Computed values

[rev-vdW-DF2] Hf(N(CH3)2)3Cp adsorbed on Hf/N-terminated HfN(100) (remark: some starts fell apart, so it may be short-lived): longest C-C bond length in the adsorbate = 1.42 Å
[rev-vdW-DF2] Zn-precovered Ru(0001) slab (15.7 Zn atoms/nm²) with adsorbed Ru(acac)3, 1.59 nm² cell, acac: acetylacetonate: longest C-C bond length in the adsorbate = 1.51 Å, length of the longest Ru-O bond within the adsorbed species = 2.02 Å, length of the longest C-O bond within the adsorbed species = 1.29 Å
[rev-vdW-DF2] adsorbed (CH3)3CNH2 on Ir(111) with preadsorbed NH at 7.8 per nm², 1.03 nm² cell (remark: the layer has a lower arrangement that the search missed): longest C-C bond length in the adsorbate = 1.54 Å, intramolecular C–N bond length of the adsorbed species = 1.49 Å